DFT results

[GGA-PBE] TiMoN₂ (P3̄m1, No. 164), C atom occupying a N lattice site, 1 in 18: density of states within about 0.4 eV of the Fermi energy = 0.391 states/eV per atom
[GGA-PBE] Ti₂InN MAX phase, S atom occupying a N lattice site, 1 in 8: density of states within about 0.4 eV of the Fermi energy = 0.536 states/eV per atom
[GGA-PBE] HfZr₂N₃ (I4/mmm, No. 139): density of states within about 0.4 eV of the Fermi energy = 0.312 states/eV per atom
[optB88-vdW] Pt₂S₂SeTe (Pm, No. 6), neutral native Te interstitial, 24-atom cell (remark: doubtful: the k-mesh, or the interpolation on it, may be too coarse): density of states within about 0.4 eV of the Fermi energy = 0.312 states/eV per atom
[r²SCAN] W (Im-3m), Cr substituting for W, 1 in 32: density of states within about 0.4 eV of the Fermi energy = 0.425 states/eV per atom
[DFT-LDA] Sn₂Si₄C₅Ge (P3m1, No. 156): density of states within about 0.4 eV of the Fermi energy = 0.114 states/eV per atom
[DFT-LDA] CrW (Pm3̄m, No. 221) (remark: doubtful): density of states within about 0.4 eV of the Fermi energy = 0.595 states/eV per atom, direction-averaged Drude plasma frequency = 5.284 eV, directionally averaged resistivity–mean free path product = 8.698 10⁻¹⁶ Ω m²
[r²SCAN] Re₂C (P6₃/mmc, No. 194): density of states within about 0.4 eV of the Fermi energy = 0.250 states/eV per atom
[DFT-LDA] ScVAl₂Sb₂ (F222, No. 22): density of states within about 0.4 eV of the Fermi energy = 0.618 states/eV per atom
[GGA-PBE] A15 Mo₃Ga, Ge atom occupying a Ga lattice site, 1 in 8: density of states within about 0.4 eV of the Fermi energy = 0.457 states/eV per atom
[r2SCAN+rVV10] Pt₃Se₄S₂ (R3, No. 146), neutral S-site vacancy (site 2 of 2), 36-atom cell: density of states within about 0.4 eV of the Fermi energy = 0.217 states/eV per atom
[GGA-PBEsol] BaSrSi4 (I-4m2), neutral Si vacancy (site 1 of 2), 30-atom cell: density of states within about 0.4 eV of the Fermi energy = 0.349 states/eV per atom